First-principles data

Q: What does HSE06 give for Sr4MnN4 in Pnma?
A: The max abs(m) in Mn atomic spheres is 0.86 μB.

Task: estimate the HSE06 result for Zn<sub>3</sub>CoFe<sub>8</sub>O<sub>16</sub> in #115.
Answer: max abs(m) in Fe atomic spheres 4.06 μB, max abs(m) in Co atomic spheres 2.46 μB and max abs(m) in O atomic spheres 0.30 μB

Task: estimate the HSE06 result for NaLiWCl<sub>6</sub> in #163.
Answer: max abs(m) in W atomic spheres 1.24 μB

Q: What does HSE06 give for Cs<sub>2</sub>K<sub>4</sub>Fe<sub>2</sub>O<sub>5</sub> in #12?
A: The max abs(m) in Fe atomic spheres is 3.24 μB and the max abs(m) in O atomic spheres is 0.14 μB.

Q: What does HSE06 give for Ba5AlMo2O11 in Pnma?
A: The max abs(m) in Mo atomic spheres is 0.87 μB.

Q: What does HSE06 give for KMoCl<sub>6</sub> in #8?
A: The max abs(m) in Mo atomic spheres is 0.69 μB.

Task: estimate the HSE06 result for Bi<sub>2</sub>CuFeO<sub>6</sub> in #146.
Answer: max abs(m) in Fe atomic spheres 3.87 μB and max abs(m) in Cu atomic spheres 1.02 μB

Task: estimate the HSE06 result for RbKNbCl<sub>6</sub> in #163.
Answer: max abs(m) in Nb atomic spheres 0.65 μB

Q: What does HSE06 give for Na2CrF8 in C2/m?
A: The max abs(m) in Cr atomic spheres is 0.85 μB and the max abs(m) in F atomic spheres is 0.48 μB.

Task: estimate the HSE06 result for RbZn<sub>2</sub>MnCl<sub>8</sub> in #2.
Answer: max abs(m) in Mn atomic spheres 3.79 μB

Task: estimate the HSE06 result for CaY(BO<sub>3</sub>)<sub>2</sub> in #148.
Answer: max abs(m) in O atomic spheres 0.12 μB

Task: estimate the HSE06 result for Rb<sub>4</sub>IrO<sub>6</sub> in #167.
Answer: max abs(m) in O atomic spheres 0.37 μB and max abs(m) in Ir atomic spheres 0.29 μB

Task: estimate the HSE06 result for Cu<sub>2</sub>Co(AsO<sub>4</sub>)<sub>2</sub> in #2.
Answer: max abs(m) in Co atomic spheres 2.56 μB and max abs(m) in Cu atomic spheres 0.77 μB

Task: estimate the HSE06 result for CuNi2(PO4)2 in P21/c.
Answer: max abs(m) in Ni atomic spheres 1.72 μB and max abs(m) in Cu atomic spheres 0.77 μB

Task: estimate the HSE06 result for RaCeCl<sub>4</sub> in #15.
Answer: max abs(m) in Ce atomic spheres 1.03 μB

Q: What does HSE06 give for Tl4PaU3O12 in Im-3m?
A: The max abs(m) in U atomic spheres is 0.90 μB.